Calculated properties

r²SCAN run on half-Heusler HfPbPt(110) surface (F-43m, no. 216), t_film = 6.8 Å finished: surface energy σ = 1.6 J/m^2